[r²SCAN+rVV10] KLiS in P4/nmm: total magnetic moment per atom = 0.00 μB/atom
[r²SCAN+rVV10] CsLi2Cl3 in Cmc21: average volume per atom = 25.2 Å3/atom
[HSE] Cs2SrH4 in I4/mmm: theoretical min. direct gap = 3.85 eV
[r²SCAN+D4] AlCl3 in P21/c: lattice energy (E_latt) = 72.1 kJ/mol
[r²SCAN+U] BeMnAlO4 in P212121: theoretical min. direct gap = 1.64 eV
[HSE] RbAu3S2 in P-3m1: theoretical min. direct gap = 3.02 eV
[r²SCAN] Zr5Pb3Te in P63/mcm: formation energy = -0.49 eV/atom
[diffusion Monte Carlo on cohesion (with LDA's fixed nodes)] Cs4BSe2I3 in C2/m: atomisation energy per atom calculated with diffusion QMC = 3.21 eV/atom
[r²SCAN+rVV10] Mo3N4S7Cl4 in P1, no spin: mass density = 2.76 g cm⁻³, atomization energy per atom = 4.17 eV/atom
[r²SCAN+U+rVV10] CaMnO4H3 in P-1: mass density = 3.23 g cm⁻³, signed distance to the hull of all other phases (positive above) = 61 meV per atom
[r²SCAN+rVV10] Ra2BiO3I in P21: mass density = 7.66 g cm⁻³, signed distance to the hull of all other phases (positive above) = -20 meV per atom, atomization energy per atom = 4.49 eV/atom
[r²SCAN] Al3PSe3 in Pm: mass density = 3.51 g cm⁻³, signed distance to the hull of all other phases (positive above) = 16 meV per atom, atomization energy per atom = 4.02 eV/atom